First-principles data

A surface Cu atom (bonded to 9 Cu, and to Al of the adsorbate; level with the adsorbate-free surface's top heavy atom; Cu-Cu 2.48 to 2.53 Å, Cu-adsorbate Al 2.52 Å; one of 2 alike) beside the adsorbed product of the step AlMe3 → AlMe2* + Me* on bare Cu(111) slab (surface concentration Γ = 1.14 nm⁻²) was studied in r2SCAN on r2SCAN+rVV10 geometries (remark: the product may have lower forms), where its ground-state Bader charge of Cu equals -0.33 e, its net Bader charge of the core-ionized copper atom, core-hole charge included equals 0.17 e and its initial-state ΔBE(Cu 2p3/2) range across like atoms (max − min) equals 0.06 eV.